Calculated properties

Within rev-vdW-DF2, SiCl2F adsorbed on Ru/Si-terminated CsCl-type RuSi(110) precovered with 12.3 F per nm² (0.97 nm² cell) (remark: the surface itself rearranges; the layer rearranges into a lower form than its reference; an adsorbed state may be short-lived; the layer has a lower arrangement that the search missed; may include a further rebuilding of the surface) is found to have a minimum adsorbate–surface Si–Ru distance of 2.44 Å, a minimum Si(ads)-Si(surf) bond distance of 2.83 Å, a minimum adsorbate–surface Cl–Ru distance of 2.52 Å, a F–Si bond distance in the adsorbate of 1.61 Å and a r_max(Si–Cl), adsorbate-internal bonds of 2.18 Å.